Computed values

Crystal; Symmetry; Theory; Calculated bandgap energy [eV]; experiment
AlGaInAs₃; P3m1, no. 156; SCAN0; 1.8; -
indium oxide; Pnma, no. 62; evGW0@r²SCAN; 1.2; In2O3 (bixbyite, Ia-3): optical gap 3.71 eV